Task: estimate the RPBE on rescaled r²SCAN geometries result for the V_Si–Cl complex in zirconium disilicide (ZrSi<sub>2</sub>) [Cmcm] (energetically most favorable Si site, Cl adjacent to 10 Si and 4 Zr) (remark: not checked against measurements; includes the vacancy's move to another kind of site).
Answer: binding energy of interstitial Cl to the vacancy (positive if they attract, without zero-point energy) 3.49 eV and binding energy of interstitial Cl to the vacancy (positive if they attract, with zero-point energy from r2SCAN) 3.50 eV